formula  system  theory  Ge–O(carboxyl) Wiberg bond index  lowest Ge–OH Wiberg bond index  Ge–OH Wiberg bond order (highest value)
[Ge(C3H3O4)(OH)3](aq)  tetrahedral, singlet, ligand bound by 1 carboxyl O, protonated at carboxyl O; ligand, in any protonation state: malonate  ωB97M-V/SMD//B3LYP-D4 with no outer waters  0.60  0.80  0.82